Fe$_{10}$CoPd (C2/m)
functional: r²SCAN
net magnetic moment: 2.5 μB per atom